{"compound": "InS", "space_group": "Pnnm", "method": "r2SCANh", "remark": "doubtful", "extinction coefficient at 589 nm": 0.000}
{"compound": "alpha-germanium monosulfide", "system": "+5.4% shear strain between [010] and [001]", "method": "HLE16", "remark": "doubtful", "extinction coefficient at 589 nm": 0.021}